orthorhombic ZnSb [Pbca], Sn on Sb's site, in the growth that favours it most by r²SCAN with HSE06 band edges → formation energy with Fermi level at valence band top (charge 0) 0.61 eV, formation energy with Fermi level at valence band top (charge -1) 0.62 eV
TaY<sub>2</sub>LaO<sub>7</sub>(001) surface [Cmcm], outermost layer 2 O, subsurface LaTa, from the bulk band edges by HSE06 → ionization potential 6.44 eV
ZnMg<sub>3</sub>O<sub>4</sub> [Cm], H interstitial defect by DD-RSH-CAM → transition level above valence band (+1/-1) 5.35 eV, transition level below conduction band (+1/-1) 1.05 eV
BiCaO<sub>2</sub>Cl [P2<sub>1</sub>/m], Cl vacancy migration, ion charge: -1, path: the easiest that leads in all three directions by r²SCAN on a learned potential's paths → migration barrier in all three directions 4.76 eV
La<sub>5</sub>Sb<sub>3</sub>Br(10-10) surface [P6<sub>3</sub>/mcm], outermost layer LaSbBr, subsurface La by r²SCAN+rVV10 → work function 2.91 eV
GeTa<sub>2</sub>O<sub>6</sub> [Cc], Ge-on-Ta antisite, Wyckoff site 4a, x = 0.16, y = 0.25, z = 0.37 by HSE06 (remark: further charges may be stable) → transition level above valence band (+1/0) 0.64 eV, transition level below conduction band (+1/0) 2.66 eV, transition level above valence band (0/-1) 0.71 eV, transition level below conduction band (0/-1) 2.59 eV
zinc-blende gallium antimonide, substitutional Mg impurity at the Ga site by r²SCAN+rVV10 with HSE06 band edges → transition level above valence band (0/-1) 0.02 eV, transition level below conduction band (0/-1) 0.86 eV
sillimanite (Al<sub>2</sub>SiO<sub>5</sub>) [Pnma], substitutional Co impurity at the Al site, Wyckoff site 4a, x = 0, y = 0, z = 0 by r²SCAN with HSE06 band edges → zero phonon line (electron capture at charge +1) 5.83 eV, relaxation energy (electron capture at charge +1) 0.83 eV, mean phonon energy (electron capture at charge +1) 96 meV, lower bound on the Huang Rhys factor (electron capture at charge +1) 8.6, classical barrier to nonradiative capture (electron capture at charge +1) 7.51 eV, emission peak if radiative (electron capture at charge +1) 5.00 eV
polar orthorhombic hafnium oxide [Pca2<sub>1</sub>], substitutional Ta impurity at the Hf site adjacent to a substitutional Si impurity at the Hf site by r²SCAN (remark: the host may rearrange around Si_Hf–Ta_Hf(+3)) → transition level above valence band (+3/+2) -0.28 eV
Sc<sub>2</sub>CaS<sub>4</sub> [Pnma], substitutional Zr impurity at the Sc site, 4c site (0.09, 0.25, 0.9), most favorable growth conditions for this defect by r²SCAN with HSE06 band edges → formation energy with Fermi level at valence band top (charge +1) -1.60 eV, formation energy with Fermi level at valence band top (charge 0) 0.39 eV, formation energy with Fermi level at valence band top (charge -1) 3.19 eV
Na<sub>2</sub>BaMgP<sub>2</sub>O<sub>8</sub>(0001) surface [P-3], outermost layer a half layer of Ba, subsurface O, from the bulk band edges by r²SCAN → electron affinity -0.54 eV
Cr<sub>2</sub>SrRb<sub>2</sub>O<sub>8</sub>(01-12) surface [R-3m], outermost layer O, subsurface Rb by r²SCAN → filled surface states above valence top 0.65 eV, tensile surface stress averaged over directions 0.7 N/m